Computed values

vdW-DF2 predicts that Ca3Ir2Ge4 (C2/m) has a D(E) averaged from about 0.4 eV below to about 0.4 eV above E_F of 0.434 states/eV per atom.
PBEsol gives Mg2Pd8Zn (Cmmm) a D(E) averaged from about 0.4 eV below to about 0.4 eV above E_F of 0.741 states/eV per atom.
optB88-vdW predicts that HfSb (P213) has a D(E) averaged from about 0.4 eV below to about 0.4 eV above E_F of 0.416 states/eV per atom.
LDA predicts that Mn substituting for Co (site 2 of 9) in Ir5Co9 (P3m1) (11.1% Mn) (remark: doubtful) has a D(E) averaged from about 0.4 eV below to about 0.4 eV above E_F of 1.284 states/eV per atom, a spin polarization P close to the Fermi level of -3.67 %, a total spin moment per cell of 6.818 Bohr magnetons and a maximum spin magnetic moment on a single atom of 1.679 Bohr magnetons.
LDA predicts that Co2HfSi2 (Fmmm) has a D(E) averaged from about 0.4 eV below to about 0.4 eV above E_F of 0.577 states/eV per atom.
PBEsol predicts that Si substituting for Ga (10-fold site) in Mg6Ga5N (R-3c) (1 in 10) has a D(E) averaged from about 0.4 eV below to about 0.4 eV above E_F of 0.297 states/eV per atom.
LDA predicts that sulfur incorporated on the carbon sublattice (site 2 of 3) in Zr8C5N3 (R-3m) (1 out of 10) has a D(E) averaged from about 0.4 eV below to about 0.4 eV above E_F of 0.269 states/eV per atom.
r2SCAN predicts that a neutral Sn-on-Ti antisite (11-fold site) in Ti6GaSn2 (P31m) (27-atom cell) has a D(E) averaged from about 0.4 eV below to about 0.4 eV above E_F of 0.815 states/eV per atom.
MS-B86bl gives bromine incorporated on the oxygen sublattice in rock-salt CdO (1 out of 16) a D(E) averaged from about 0.4 eV below to about 0.4 eV above E_F of 0.038 states/eV per atom.
SOGGA11 predicts that Sc substituting for U (site 1 of 4) in U4B3C5 (Pmm2) (12.5% Sc) has a D(E) averaged from about 0.4 eV below to about 0.4 eV above E_F of 1.002 states/eV per atom.
PBEsol predicts that a neutral Ca vacancy in Ca2RhPd3Ge4 (P-4m2) (40-atom cell) has a D(E) averaged from about 0.4 eV below to about 0.4 eV above E_F of 0.445 states/eV per atom.
PBEsol predicts that a neutral Sb vacancy (site 2 of 2) in In3NPSb (Cm) (36-atom cell) has a D(E) averaged from about 0.4 eV below to about 0.4 eV above E_F of 0.170 states/eV per atom.
r2SCAN gives bismuth incorporated on the silicon sublattice in IrPtSi (F-43m) (1 out of 8) a D(E) averaged from about 0.4 eV below to about 0.4 eV above E_F of 0.302 states/eV per atom.
r2SCAN gives aluminum incorporated on the nickel sublattice in Ni2Si3 (P63/mmc) (1 out of 12) a D(E) averaged from about 0.4 eV below to about 0.4 eV above E_F of 0.260 states/eV per atom.
PBEsol gives arsenic incorporated on the germanium sublattice in Sc4Ru7Ge6 (Im-3m) (1 out of 12) a D(E) averaged from about 0.4 eV below to about 0.4 eV above E_F of 0.728 states/eV per atom.
PBEsol predicts that sodium incorporated on the calcium sublattice in 6R-CaSi2 (1 out of 8) has a D(E) averaged from about 0.4 eV below to about 0.4 eV above E_F of 0.163 states/eV per atom.